Simulation summary

crystal	case	method	shortest Ta-Ru distance [Å]	shortest Ta-Al distance [Å]	Bader charge of the Ta solute [e]	expansion normal to the boundary, relative to the clean one [Å]
Ta substituting for Ru at the Σ3 (111)[11̄0] symmetric tilt grain boundary in CsCl-type RuAl	6.49 solute atoms/nm²	DFT-r2SCAN	2.39	2.75	0.92	0.42